Experiment gives undoped ZrSiO4 (amorphous) a band gap of 6.0 eV. When Ru substituting for Zr in reidite (ZrSiO4) in I41/a (1 in 4) is calculated with GW (G₀W₀@HSE06) (remark: doubtful), the calculated widest DOS gap near the Fermi level EF is 2.512 eV. We ran PBEsol+DMFT on cubic CrNi3Te4 in P-43m and found that its largest screened d-shell local moment in the paramagnetic phase is 0.960 μB and its highest instantaneous on-site magnetic moment of the d electrons is 2.344 μB. We ran DFT (PBEsol) on the orthorhombic Ag2TlAsS4(010) surface in I222 (thickness t = 10.2 Å) and found that its electron affinity (EA) is 4.45 eV. We ran r2SCAN meta-GGA on orthorhombic Ti2PtAl3 in Cmmm and found that its unit-cell parameter a is 3.810 angstrom, its unit-cell edge length b is 12.05 angstrom, its c lattice constant is 4.010 angstrom, its D_calc is 6.704 g/cm3, its avg. NN distance rNN is 2.744 angstrom and its smallest interatomic separation is 2.727 angstrom.